{"formula": "MnPdAs", "sg": "P4/nmm", "case": "double counting: fixed, kelvin: 600", "xc": "PBEsol+DMFT at 600 K with a fixed double counting", "percentage of magnetic-ion-derived states at the poorer edge of the DMFT gap E_g, reported as 0 if E_g is zero or set by a wide band [%]": 0.0}
{"formula": "LiSO₃F", "sg": "C2/m", "xc": "DFT-HSE06", "calculated minimum direct energy gap [eV]": 8.04}